First-principles data

| Formula | Space group | System | Functional | Mean NN distance [angstrom] | d_min(Pt–first shell) [angstrom] | Longest Pt bond length in the first coordination shell [angstrom] |
|---|---|---|---|---|---|---|
| Pt2Pd4GeSi2 | Amm2 | +1.6% uniaxial strain along [001], other dimensions held | GGA-PBE | 2.474 | 2.388 | 3.200 |